DFT results

compound & space group & case & functional & remark & result \\
\hline
monoclinic gallia & - & pair made of a Ga-site vacancy and S replacing O, Ga site: 4-fold O coordination, mean distance 1.84 Å, O site: 3-fold Ga coordination, mean distance 1.87 Å, net moment 0 μB (q = +3) and 1 μB (q = +2) & HISS & it has rearranged away from the named sites; the same atoms are lower as another defect; one charge is never the lowest (negative U) & mass-weighted structural difference ΔQ = (Σ m$_i$ ΔR_i²)^½ between charge states +3 and +2 5.71 amu^½ Å; ΔR$_{max}$ between charge states +3 and +2 0.60 Å \\
α-aluminium oxide & - & Al self-interstitial, total magnetization (μB): 1 for q = +2, 0 for q = +1 & HISS & one charge is never the lowest (negative U) & mass-weighted structural difference ΔQ = (Σ m$_i$ ΔR_i²)^½ between charge states +2 and +1 1.89 amu^½ Å; ΔR$_{max}$ between charge states +2 and +1 0.22 Å \\
N replacing O near the interface between an Al$_2$O$_3$ overlayer and GaN(0001) & - & 1.8 Å inside the a-Al$_2$O$_3$ layer, measured from interface 2 with the N-face (000$\bar{1}$) of GaN, site bonded to 3 Al atoms & hybrid DFT (HSE06) & one site in one model; a metastable level; this method missed its lab check; includes rebonding & mass-weighted atomic displacement on charge capture or emission, ΔQ (+1/0) 9.0 amu^½ Å \\
elemental silicon (Si) & - & pair made of F in an interstitial position and Pt at a substitutional site, μ$_{tot}$(q = +1) = 0 μB, μ$_{tot}$(q = 0) = 1 μB, q = 0 in a metastable atomic configuration & DD-r2SCAN & it has rearranged away from the named sites & mass-weighted structural difference ΔQ = (Σ m$_i$ ΔR_i²)^½ between charge states +1 and 0 1.73 amu^½ Å; ΔR$_{max}$ between charge states +1 and 0 0.09 Å \\
gallium(III) nitride (GaN) & - & pair made of a N self-interstitial and As replacing N, total magnetization (μB): 1 for q = 0, 0 for q = -1 & HISS & the pair isn't bound at some charges & mass-weighted structural difference ΔQ = (Σ m$_i$ ΔR_i²)^½ between charge states 0 and -1 2.44 amu^½ Å; ΔR$_{max}$ between charge states 0 and -1 0.21 Å \\
HfZrO4 & Pc & Y on Zr's site next to a vacancy of O, on the O site with 1 Hf + 2 Zr neighbours at a mean 2.11 Å, net spin 1 μB at charge -2 and 0 μB at charge -3 & hybrid DFT (HSE06) & one charge is never the lowest (negative U); the pair isn't bound at some charges & mass-weighted structural difference ΔQ = (Σ m$_i$ ΔR_i²)^½ between charge states -2 and -3 3.86 amu^½ Å; ΔR$_{max}$ between charge states -2 and -3 0.33 Å \\
indium(III) phosphide (InP) & - & Pt replacing In, total magnetization (μB): 3 for q = 0, 2 for q = -1 & DD-r2SCAN & the spin is unsure & mass-weighted structural difference ΔQ = (Σ m$_i$ ΔR_i²)^½ between charge states 0 and -1 3.57 amu^½ Å; ΔR$_{max}$ between charge states 0 and -1 0.15 Å \\
3C-carborundum & - & Be replacing Si, total magnetization (μB): 1 for q = -1, 0 for q = -2 & DD-r2SCAN & - & mass-weighted structural difference ΔQ = (Σ m$_i$ ΔR_i²)^½ between charge states -1 and -2 1.21 amu^½ Å; ΔR$_{max}$ between charge states -1 and -2 0.27 Å \\
cubic yttrium(III) oxide & - & H in an interstitial position, μ$_{tot}$(q = 0) = 1 μB, μ$_{tot}$(q = -1) = 0 μB, q = 0 in a metastable atomic configuration & hybrid DFT (HSE06) & one charge is never the lowest (negative U) & mass-weighted structural difference ΔQ = (Σ m$_i$ ΔR_i²)^½ between charge states 0 and -1 2.99 amu^½ Å; ΔR$_{max}$ between charge states 0 and -1 0.16 Å \\
m-hafnium dioxide & - & pair made of Si replacing Hf and C replacing O, O site, CN = 4 (Hf), d$_{avg}$ = 2.20 Å, M = 1 μB (q = +1), 0 μB (q = 0) & HISS & it has rearranged away from the named sites; one charge is never the lowest (negative U) & mass-weighted structural difference ΔQ = (Σ m$_i$ ΔR_i²)^½ between charge states +1 and 0 2.84 amu^½ Å; ΔR$_{max}$ between charge states +1 and 0 0.16 Å \\
O vacancy near the interface of a HfO$_2$ and SiO$_2$ bilayer on Si(110), HfO$_2$ outermost & - & in amorphous SiO$_2$, 0.2 Å from interface 1 with the upper Si(110) face, site coordinated by 2 Si & hybrid DFT (HSE06) & one site in one model; one charge is only metastable; this method missed its lab check; includes rebonding & mass-weighted atomic displacement on charge capture or emission, ΔQ (0/-1) 19.6 amu^½ Å \\
anatase TiO2 & I41/amd & Co on Ti's site, net spin 2 μB at charge +1 and 1 μB at charge 0 & DD-r2SCAN & the same atoms are lower as another defect & mass-weighted structural difference ΔQ = (Σ m$_i$ ΔR_i²)^½ between charge states +1 and 0 2.57 amu^½ Å; ΔR$_{max}$ between charge states +1 and 0 0.28 Å \\
wurtzite AlN & P63mc & Ga on Al's site next to a vacancy of Al, net spin 3 μB at charge 0 and 2 μB at charge -1 & hybrid DFT (HSE06) & - & mass-weighted structural difference ΔQ = (Σ m$_i$ ΔR_i²)^½ between charge states 0 and -1 1.12 amu^½ Å; ΔR$_{max}$ between charge states 0 and -1 0.08 Å \\
diamond (carbon) & - & nitrogen-vacancy (NV) center, total magnetization (μB): 1 for q = 0, 2 for q = -1 & DFT (r2SCAN) & may be a broken-symmetry spin state & mass-weighted structural difference ΔQ = (Σ m$_i$ ΔR_i²)^½ between charge states 0 and -1 0.33 amu^½ Å; ΔR$_{max}$ between charge states 0 and -1 0.05 Å \\
A-type lanthanum(III) oxide & - & C replacing O, μ$_{tot}$(q = +5) = 1 μB, μ$_{tot}$(q = +4) = 0 μB, q = +5 in a metastable atomic configuration & hybrid DFT (HSE06) & it has rearranged away from the named sites; one charge is never the lowest (negative U); an unsure charge correction & mass-weighted structural difference ΔQ = (Σ m$_i$ ΔR_i²)^½ between charge states +5 and +4 3.52 amu^½ Å; ΔR$_{max}$ between charge states +5 and +4 0.21 Å \\
zinc-blende GaP & F-43m & Mo on Ga's site, net spin 2 μB at charge +1 and 1 μB at charge 0 & hybrid DFT (HSE06) & - & mass-weighted structural difference ΔQ = (Σ m$_i$ ΔR_i²)^½ between charge states +1 and 0 1.02 amu^½ Å; ΔR$_{max}$ between charge states +1 and 0 0.03 Å \\
zinc-blende SiGe & F-43m & vacancy of Ge next to interstitial O, an ordered alloy, net spin 0 μB at charge 0 and 1 μB at charge -1, in a metastable form at charge -1 & DD-r2SCAN & - & mass-weighted structural difference ΔQ = (Σ m$_i$ ΔR_i²)^½ between charge states 0 and -1 2.71 amu^½ Å; ΔR$_{max}$ between charge states 0 and -1 0.17 Å \\
interstitial-type O defect near the interface of an orthorhombic Hf$_{0.5}$Zr$_{0.5}$O$_2$(100) layer on non-crystalline SiO$_2$ & - & 1.2 Å from interface 1 on the a-SiO$_2$ side, q = +2: 1 O + 1 Si neighbours, q = -2: 1 Hf + 1 Si neighbours & hybrid DFT (HSE06) & one site in one model; includes a wider rearrangement of the stack; the defect moves or rebonds away from this site; its depth differs with its charge; this method missed its lab check; includes rebonding & mass-weighted atomic displacement on charge capture or emission, ΔQ (+1/0) 16.3 amu^½ Å \\
zinc(II) oxide (ZnO) & - & Ir replacing Zn, total magnetization (μB): 1 for q = +2, 2 for q = +1 & HISS & - & mass-weighted structural difference ΔQ = (Σ m$_i$ ΔR_i²)^½ between charge states +2 and +1 2.95 amu^½ Å; ΔR$_{max}$ between charge states +2 and +1 0.23 Å \\
germanium (Ge) & - & pair made of Li in an interstitial position and a vacancy, total magnetization (μB): 2 for q = -1, 1 for q = -2 & DFT (r2SCAN) & the spin is unsure; depends on the cell's size; less sure for a partly filled level & mass-weighted structural difference ΔQ = (Σ m$_i$ ΔR_i²)^½ between charge states -1 and -2 1.13 amu^½ Å; ΔR$_{max}$ between charge states -1 and -2 0.05 Å \\
rutile germanium oxide & P4$_2$/mnm, #136 & N replacing O, μ$_{tot}$(q = +5) = 0 μB, μ$_{tot}$(q = +4) = 1 μB, q = +4 in a metastable atomic configuration & DD-r2SCAN & it has rearranged away from the named sites; the same atoms are lower as another defect; an unsure charge correction & mass-weighted structural difference ΔQ = (Σ m$_i$ ΔR_i²)^½ between charge states +5 and +4 2.61 amu^½ Å; ΔR$_{max}$ between charge states +5 and +4 0.27 Å \\
2H-WSe2 & P63/mmc & vacancy of Se, net spin 0 μB at charge 0 and 1 μB at charge -1 & DFT (r2SCAN) & - & mass-weighted structural difference ΔQ = (Σ m$_i$ ΔR_i²)^½ between charge states 0 and -1 2.24 amu^½ Å; ΔR$_{max}$ between charge states 0 and -1 0.09 Å \\
quartz (silicon dioxide) & P3$_2$21, #154 & pair made of an O-site vacancy and Mg replacing Si, μ$_{tot}$(q = 0) = 0 μB, μ$_{tot}$(q = -1) = 1 μB, q = -1 in a metastable atomic configuration & DD-r2SCAN & - & mass-weighted structural difference ΔQ = (Σ m$_i$ ΔR_i²)^½ between charge states 0 and -1 11.05 amu^½ Å; ΔR$_{max}$ between charge states 0 and -1 1.00 Å \\
cadmium(II) telluride (CdTe) & - & Re replacing Cd, μ$_{tot}$(q = +1) = 4 μB, μ$_{tot}$(q = 0) = 5 μB, q = +1 in a metastable atomic configuration & hybrid DFT (HSE06) & - & mass-weighted structural difference ΔQ = (Σ m$_i$ ΔR_i²)^½ between charge states +1 and 0 6.90 amu^½ Å; ΔR$_{max}$ between charge states +1 and 0 0.19 Å \\
Zn_Hf point defect close to the interface of amorphous HfO$_2$ on amorphous In$_3$GaZn$_2$O$_8$ & - & at a depth of 0.9 Å in amorphous HfO$_2$ from interface 2, 8-fold coordinated by O & hybrid DFT (HSE06) & one site in one model; includes a wider rearrangement of the stack; involves a charge at which the stack's own anions bond to each other; this method missed its lab check; includes rebonding & mass-weighted atomic displacement on charge capture or emission, ΔQ (0/-2) 18.2 amu^½ Å \\
H interstitial near the amorphous HfO$_2$/amorphous Al$_2$O$_3$ interface & - & within amorphous Al$_2$O$_3$, 1.1 Å off interface 1, attached to 1 O in charge state q = +1, to 1 Al and 1 Hf in charge state q = -1 & hybrid DFT (HSE06) & one site in one model; one charge is only metastable; its depth differs with its charge; this method missed its lab check; includes rebonding & mass-weighted atomic displacement on charge capture or emission, ΔQ (+1/0) 18.0 amu^½ Å \\
cubic scandium(III) oxide & - & Sc-site vacancy, Sc site, CN = 6 (O), d$_{avg}$ = 2.12 Å, M = 1 μB (q = 0), 0 μB (q = -1) & DFT (r2SCAN) & one charge is never the lowest (negative U) & mass-weighted structural difference ΔQ = (Σ m$_i$ ΔR_i²)^½ between charge states 0 and -1 2.10 amu^½ Å; ΔR$_{max}$ between charge states 0 and -1 0.12 Å \\
extra oxygen atom in an interstitial position near the boundary between HfO$_2$ (amorphous) and MoS$_2$ (monolayer) & - & distance to interface 1 = 5.5 Å, in a-HfO$_2$, local coordination 1 Hf + 1 O at q = +1, 3 Hf at q = -2 & HSE06+D3(BJ) & one site in one model; includes a wider rearrangement of the stack; the defect moves or rebonds away from this site; its depth differs with its charge; this method missed its lab check; includes rebonding & mass-weighted atomic displacement on charge capture or emission, ΔQ (0/-2) 16.0 amu^½ Å \\
baddeleyite (zirconium oxide) & - & As replacing O, O site, CN = 3 (Zr), d$_{avg}$ = 2.09 Å, M = 0 μB (q = +7), 1 μB (q = +6) & DFT (r2SCAN) & it has rearranged away from the named sites; one charge is never the lowest (negative U); an unsure charge correction & mass-weighted structural difference ΔQ = (Σ m$_i$ ΔR_i²)^½ between charge states +7 and +6 5.58 amu^½ Å; ΔR$_{max}$ between charge states +7 and +6 0.59 Å \\
bixbyite indium sesquioxide & - & Ir replacing In, In site, CN = 6 (O), d$_{avg}$ = 2.18 Å, M = 1 μB (q = +1), 0 μB (q = 0) & DFT (r2SCAN) & - & mass-weighted structural difference ΔQ = (Σ m$_i$ ΔR_i²)^½ between charge states +1 and 0 1.31 amu^½ Å; ΔR$_{max}$ between charge states +1 and 0 0.09 Å \\
magnesia (MgO) & - & Mn replacing Mg, total magnetization (μB): 3 for q = +2, 4 for q = +1 & DD-r2SCAN & - & mass-weighted structural difference ΔQ = (Σ m$_i$ ΔR_i²)^½ between charge states +2 and +1 1.68 amu^½ Å; ΔR$_{max}$ between charge states +2 and +1 0.24 Å \\
near-interface H interstitial in HfO$_2$/Ge(001) & - & 3.9 Å on the Ge side of interface 1, the top Ge(001) face under HfO$_2$, coordinated by 1 Ge at charge +1 and by 1 Ge at charge -1 & hybrid DFT (HSE06) & one site in one model; a metastable level; its depth differs with its charge; this method missed its lab check; includes rebonding & mass-weighted atomic displacement on charge capture or emission, ΔQ (0/-1) 19.8 amu^½ Å \\